Calculated properties

wurtzite BeO (P63mc), C on Be's site, charge +2, no free-carrier scattering, averaged over directions
functional: PBEsol (partly with r2SCAN force constants) + T-matrix and Boltzmann transport
remark: the same calculation in r2SCAN missed its lab check on dopants that give free carriers; the defect's scattering is probably a little low
defect concentration for a 10% reduction in lattice thermal conductivity at 300 K: 7.3e+18 per cm³
defect concentration for a 50% reduction in lattice thermal conductivity at 300 K: 1.1e+20 per cm³

an isolated pair of neutral Si and Pt atoms, lowest electronic state found, head-on collision, by centre-of-mass energy
functional: scalar-relativistic PBE0
remark: not checked against measurements
minimum interatomic separation R_min in a collision at 1000 eV: 0.574 Å
minimum interatomic separation R_min in a collision at 3000 eV: 0.4019 Å

clean Al-terminated Al₄Ca(001) surface (I4/mmm), cut with its top layer 1.53 Å above the next (Al) layer, termination variant 1, primitive surface cell
functional: r2SCAN
remark: not checked against measurements
interband reflection fraction for electrons: 0.04

rhombohedral Na5 Sn2 (R3̄m), r2SCAN-relaxed structure
functional: r2SCAN + Boltzmann transport with a constant mean free path
remark: not checked against measurements
transverse ordinary magnetoresistance Δρ/ρ0 (three-axis mean, B × mean free path = 100 T·nm): 0.46 %
transverse ordinary magnetoresistance Δρ/ρ0 (three-axis mean, B × mean free path = 1000 T·nm): 23 %
ordinary (orbital) longitudinal magnetoresistance averaged over three axes at a field–mean-free-path product of 100 T nm: 0.28 %
ordinary (orbital) longitudinal magnetoresistance averaged over three axes at a field–mean-free-path product of 1000 T nm: 15 %

AlI adsorbed on Al/Co-terminated CoAl(110)
functional: detailed balance with unit sticking on rev-vdW-DF2
remark: this method missed its lab check on binding energies
log10 of the rate constant for desorption in s⁻¹ at 200 °C: -15.7
log10 of the rate constant for desorption in s⁻¹ at 300 °C: -10.1
log10 of the rate constant for desorption in s⁻¹ at 400 °C: -6.3

one Ni atom on a free-standing h-BN sheet, one layer thick, with a 21.8° grain boundary built from 5-7 dislocation cores with N-N bonds
functional: rev-vdW-DF2 on r2SCAN+rVV10 geometries
remark: not checked against measurements
through-sheet diffusion barrier from above, starting at the landing site: 1.90 eV
penetration barrier from below, relative to the landing site: 1.90 eV

monoclinic IGZO (P2/m), lithium–vacancy complex (LiZn–VO), ordered cations, at the O site with nearest neighbours 3 In + 1 Zn (d_avg = 2.12 Å), spin moment 1 μB in the 0 charge state and 0 μB in the -1 charge state
functional: DD-r2SCAN
remark: one charge is never the lowest (negative U)
mass-weighted structural difference ΔQ = (Σ mi ΔR_i²)^½ between charge states 0 and -1: 3.67 amu^½ Å
largest atom displacement on changing charge state, 0/-1: 0.19 Å

adatom on Co(0001), reaction Co* + H(Me2amd)(g) → Co(Me2amd)* + 0.5 H2(g) (Me2amd = N,N'-dimethylacetamidinate) at the added Co atom (originally bonded to 3 Co), surface area of 1.31 nm² per cell
functional: RPBE//r2SCAN+rVV10
remark: not checked against measurements; a state may be metastable
reaction energy of ligand uptake: -0.08 eV

clean Cu(111), reaction [CH2O3S]H* + RuO4 → [CH2O3S]ORuO2(OH)* at a full inhibitor layer of methanesulfonic acid (bound by MeSO3H → CH3SO3* + ½ H2; 5.4 per nm²), A = 1.48 nm² per cell
functional: r2SCAN+rVV10
remark: an unconfirmed saddle; the reference layer relaxed to a lower form
H–O distance between the reacting atoms in the transition state: 1.06 Å
C–O distance between the reacting atoms in the transition state: 2.20 Å
C–H distance between the reacting atoms in the transition state: 1.59 Å

the gas-phase silylation SiH2I2 + SiH4 → SiH3SiH2I + HI
functional: transition-state theory with Eckart tunneling on ωB97M-V//ωB97X-D3(BJ)
remark: not checked against measurements
log10 k_HPL at 100 °C (k in cm³/molecule/s): -42.0
log10 k_HPL at 200 °C (k in cm³/molecule/s): -35.8
log10 k_HPL at 300 °C (k in cm³/molecule/s): -31.7
log10 k_HPL at 400 °C (k in cm³/molecule/s): -28.7

tetragonal hafnium silicate (I4₁/amd), zinc substitutional on hafnium (ZnHf), minimum-energy configuration at every charge state
functional: r2SCAN
remark: not checked against measurements
(0/2−) charge transition level above the VBM: 0.28 eV
pressure derivative of the (0/-2) level position above the valence-band maximum: 1 meV/GPa
pressure coefficient of the depth of the (0/-2) charge transition level below the conduction band edge: 24 meV/GPa

amorphous Ga2O3, O atom (bonded to 3 Ga; 3.89 Å from the defect) at interstitial H (charge +1; as a hydroxyl; nearest metals Ga at 2.3 Å, Ga at 2.4 Å, Ga at 2.4 Å, Ga at 2.8 Å and Ga at 3.0 Å)
functional: LAK on r2SCAN geometries
remark: such values missed their lab check; a learned potential made the glass
NQCC C_Q for ¹⁷O: 4.62 MHz

adsorbed SiCl₄ on the NH-terminated TiN(111) surface, with NH groups occupying all of the next N positions, molecular adsorbate, areal density 1.08 nm⁻²
functional: r2SCAN+rVV10
remark: an idealized termination
surface distortion energy: 0.00 eV
distortion energy of the adsorbate, E_dist,ads: 0.00 eV
adsorbate-surface interaction energy E_int at the adsorbed geometry: -0.40 eV
E_ads,nl (nonlocal dispersion part of the adsorption energy): -0.32 eV
change in zero-point energy upon adsorption: 0.01 eV
maximum adsorbate vibrational wavenumber (harmonic approximation): 615 cm-1

aqueous equilibrium [Sb(OH)3] + H3PO4 + H2O ⇌ [Sb(H2PO4)(OH)2(H2O)2], ligand, in any protonation state: phosphate
functional: PBE0-D3(BJ)/SMD//B3LYP-D4 with 12 explicit outer waters
remark: not checked against measurements, and ωB97M-V/SMD's mean absolute error on binding constants is 1.8 log units
decadic logarithm of Keq at 25 °C: -2.9

near-interface O vacancy with both H and F added, for a-SiO₂ on a-InGaZnO₄, d_int = 1.3 Å (in a-InGaZnO₄, from interface #1)
functional: HISS
remark: one site in one model; a lower structure may be missing; not checked against measurements
E_pass (H₂ and F₂ molecular references, < 0 if exothermic) at EF = E_midgap of amorphous InGaZnO₄: -5.18 eV
passivation reaction energy (negative if exothermic) from HF (Fermi level at mid-gap of amorphous InGaZnO4): -2.14 eV

formation of TiF₃* and HF* from TiF₄* and H* on Al-terminated γ-TiAl(110)
functional: RPBE//rev-vdW-DF2
Ea relative to separately adsorbed reactants: 2.49 eV

α-quartz SiO2 (P3221), interstitial F next to interstitial H, charge -1, spin 1/2, about C1 symmetry, nucleus: O with 2 Si at 1.60 to 1.62 Å, 2.57 Å from the atom with the most spin, the lower in isotropic coupling's size of 2 such
functional: r2SCAN on HSE06 geometries
remark: this charge is never the stable one; in a test radical the isotropic part was over 25% off the all-electron value
isotropic ¹⁷O HFCC: -7.06 MHz
uniaxial hyperfine constant b of the oxygen-17 nucleus (A∥ = a + 2b): -2.71 MHz

clean W(110), reaction HfCp(NMe2)3 → Hf(C5H5)(NMe2)2* + NMe2* (HfCp(NMe2)3 = (cyclopentadienyl)tris(dimethylamido)hafnium) at a full inhibitor layer of 1-hexyne (bound by BuCCH → C6H9* + ½ H2; 5.4 per nm²), 1.48 nm² supercell, gas pressure 10 Pa
functional: transition-state theory on r2SCAN+rVV10
remark: not checked against measurements; from a constrained structure, not a true saddle; the final products' energy is unknown; with estimated vibrations
log10 of the net turnover frequency in s⁻¹ at 150 °C, neglecting competing reactions: -117.8
log10 of the net turnover frequency in s⁻¹ at 250 °C, neglecting competing reactions: -96.7
log10 of the net turnover frequency in s⁻¹ at 350 °C, neglecting competing reactions: -82.3

dissociation of gaseous AsH₂(CF₃)⁻ into AsH₂⁻ and CF₃
functional: ωB97M-V//ωB97X-D3(BJ)
remark: not checked against measurements; the ion is at best metastable
dissociation energy at 0 K: 1.29 eV

free-standing ZrO₂ slab (parent phase: monoclinic P21/c, orientation: (101), cation layers: 3), nothing adsorbed on either face
functional: r2SCAN+rVV10
remark: this method missed its lab check; it may have no barrier to the lower form; only metastable
expansion (+) or contraction (−) of the 1–2 cation layer spacing relative to bulk (numbering starts at the outermost layer, both faces averaged): -6.9 %

isolated slab with 6 metal-atom layers built from bulk ferroelectric Pca21 HfO₂ in the (100) orientation, c is the polar axis, 3 O exchanged for 2 N, 1× per 25 Å² on each surface
functional: r2SCAN on r2SCAN+rVV10 geometries
remark: not checked against measurements
surface energy (mean of both faces, relative to the crystal and free NH3 and H2O at 0 K): 5.64 J/m^2
relative energy (references: monoclinic P21/c bulk, free NH₃ and free H₂O, 0 K): 1545.4 meV per cation
E(parent bulk) − E(monoclinic P21/c bulk): 61.7 meV per cation
E_sub per 2 N replacing 3 O (bare film reference, NH₃ source, H₂O by-product, negative if favorable): 6.219 eV
absolute vacuum-level difference between the two surfaces: 0.01 eV

atomic Al on Rh(211)
functional: optB88-vdW//rev-vdW-DF2
remark: the same calculation in rev-vdW-DF2 missed its lab check
formation energy referenced to solid Al: -2.16 eV

a-In–Ga–Zn–O with cation ratio In:Ga:Zn = 2:1:3, O atom (of a hydroxyl; neighbours Zn at 1.98 Å (which has 4 O), In at 2.17 Å (4 O), In at 2.21 Å (6 O); H at 1.012 Å; 1.01 Å from the defect) at interstitial H (charge -1; as a hydroxyl; nearest metals Zn at 2.4 Å, Ga at 2.5 Å, In at 2.7 Å, In at 2.7 Å and In at 2.7 Å)
functional: HSE06 on r2SCAN geometries
remark: such values missed their lab check; a learned potential made the glass; metals trap two of the electrons, and in HSE06 such forms are almost never as stable as charge +1; includes a lasting rearrangement of the glass
NQCC C_Q for ¹⁷O: -3.19 MHz
EFG tensor asymmetry: 0.35

gas-phase dissociation SnF4(thf) → SnF4 + THF, thf: tetrahydrofuran
functional: ωB97M-V//ωB97X-D3(BJ)
remark: not checked against measurements
energy required to break the bond at T = 0 K: 1.08 eV

a-In–Ga–Zn–O with cation ratio In:Ga:Zn = 3:1:2, O atom (neighbours In at 2.08 Å (which has 5 O), In at 2.11 Å (4 O), In at 2.15 Å (5 O); 2.4 Å from the defect) at an O vacancy (charge 0; the missing O was bonded to 4 In; nearest metals In at 1.7 Å, In at 2.1 Å, In at 2.2 Å, In at 2.4 Å and Ga at 3.4 Å)
functional: r2SCAN ΔSCF
remark: not checked against measurements; a learned potential made the glass; includes a lasting rearrangement of the glass
O 1s core-level binding energy shift relative to the O average in the defect-free film: -0.52 eV

orthorhombic nickel monosilicide (Pnma), MnP-type cell with c > a > b, [100] shear loading on (010), otherwise stress-free
functional: r2SCAN
strain normal to the shear plane at 1.4% shear strain: 0.1 %
strain normal to the shear plane at 3.5% shear strain: 0.3 %
strain normal to the shear plane at 7% shear strain: 1.2 %
strain normal to the shear plane at 10.5% shear strain: 2.4 %
strain normal to the shear plane at 14% shear strain: 4.1 %
strain normal to the shear plane at 15.2% shear strain: 4.9 %

diamond cubic silicon, antimony–carbon complex (Sb(Si)–Cᵢ), Q = +2, S = 1/2, point group ~Cs
functional: DD-PBE0 on HSE06 geometries
total carbon spin population: 0.40 electrons
total antimony spin population: 0.00 electrons
total silicon spin population: 0.60 electrons

amorphous ternary oxide containing indium and zinc in a mole ratio of 1 to 3, Zn atom (bonded to 4 O at 1.93 to 2.04 Å), defect-free, melt-quenched sample 3
functional: r2SCAN with semicore states
remark: such values missed their lab check; a learned potential made the glass
⁶⁷Zn quadrupolar coupling constant C_Q: 23.8 MHz

Si occupying a Ni site at the coincidence-site-lattice Σ7 (321)[1̄11] symmetric tilt boundary in CsCl-type NiAl, segregation site: most open Ni, boundary area per solute atom = 0.92 nm²
functional: r2SCAN
remark: not checked against measurements
E_seg vs. substitutional solute in bulk NiAl (E_seg < 0: segregation favored): -1.33 eV

zinc-blende aluminum phosphide (F4̄3m), hydrogen substitutional on phosphorus (HP), zero net charge, vacancy-interstitial-type complex with hydrogen off-center, concentration 1x10^20 cm^-3
functional: r2SCAN + T-matrix and Boltzmann transport
remark: this method missed its lab check
mode-averaged phonon-defect scattering rate at 1 THz with only the interatomic force constants (IFCs) perturbed: 0.68 ns⁻¹
mode-averaged phonon-defect scattering rate at 1.5 THz with only the interatomic force constants (IFCs) perturbed: 6.2 ns⁻¹
mode-averaged phonon-defect scattering rate at 2 THz with only the interatomic force constants (IFCs) perturbed: 78 ns⁻¹
mode-averaged phonon-defect scattering rate at 3 THz with only the interatomic force constants (IFCs) perturbed: 160 ns⁻¹
mode-averaged phonon-defect scattering rate at 4 THz with only the interatomic force constants (IFCs) perturbed: 100 ns⁻¹
mode-averaged phonon-defect scattering rate at 6 THz with only the interatomic force constants (IFCs) perturbed: 100 ns⁻¹

the gas-phase reaction AlMe2Et → AlMe2 + Et
functional: PBE0-D3(BJ)
remark: not checked against measurements
bond dissociation enthalpy, ΔH_298: 304.3 kJ/mol
entropy of reaction at 298 K and 1 bar: 162 J/(mol K)

gas-phase dissociation InMe(dmae) → In(dmae) + CH3, dmae: 2-dimethylaminoethoxo
functional: PBE0-D3(BJ)//ωB97X-D3(BJ)
remark: not checked against measurements
energy required to break the bond at T = 0 K: 0.78 eV